indium phosphide (F4̄3m, #216), ordered alloy with Sc substituting for 1 of 8 In atoms, neutral In7ScP8 cell of symmetry F-43m, in tension along [111], other stresses relaxed by r²SCAN → In-P bond length (most elongated bond of this type) under a tensile strain of 0% 2.564 Å, In-P bond length (most elongated bond of this type) under a tensile strain of 1% 2.576 Å, In-P bond length (most elongated bond of this type) under a tensile strain of 2.5% 2.597 Å, In-P bond length (most elongated bond of this type) under a tensile strain of 5% 2.636 Å, In-P bond length (most elongated bond of this type) under a tensile strain of 7.5% 2.684 Å, In-P bond length (most elongated bond of this type) under a tensile strain of 10% 2.740 Å